We ran SevenNet-l3i5 (machine-learned potential) on LaCuO3 (Ama2, orthorhombic) (remark: without LO-TO splitting) and found that its highest zone-center phonon is 618 cm-1.
We ran r2SCAN on Ga3PN2 (Cmc21, orthorhombic) (on the lattice of Ga3AsN2) (remark: without LO-TO splitting) and found that its highest zone-center phonon is 587 cm-1.
When Mo2Ta2C3 (C2/m) is calculated with r2SCAN (remark: without LO-TO splitting), the highest zone-center phonon is 706 cm-1.
We ran PBEsol on Zr2TiN (P63/mmc, hexagonal) (remark: without LO-TO splitting) and found that its highest zone-center phonon is 501 cm-1.
When NaLiAg2HfS4 (P-42m) (-2% biaxial strain in the (001) plane) is calculated with PBEsol (remark: without LO-TO splitting), the highest zone-center phonon is 418 cm-1.
We ran PET-OMat-S (machine-learned potential) on Be2Zn3S2Te3 (R3m, rhombohedral) (remark: without LO-TO splitting) and found that its highest zone-center phonon is 496 cm-1.
When In4N3P (Pm, monoclinic) is calculated with PET-OMat-S (machine-learned potential) (remark: without LO-TO splitting), the highest zone-center phonon is 509 cm-1.
When La2TiInO6 (R-3, rhombohedral) is calculated with HSE06 (remark: without LO-TO splitting), the highest zone-center phonon is 689 cm-1.